Formula, Symmetry, Theory, Field gradient Vzz (Cs) [×10²¹ V/m²], Field gradient's asymmetry (Cs), Quadrupole coupling size (Cs) [MHz], Highest NQR line (Cs) [MHz], Field gradient Vzz (Mg) [×10²¹ V/m²], Field gradient's asymmetry (Mg)
Cs2Mg(SeO4)2·6H2O, P21/c, r2SCAN, 3.94, 0.21, 0.327, 0.070, -0.81, 0.55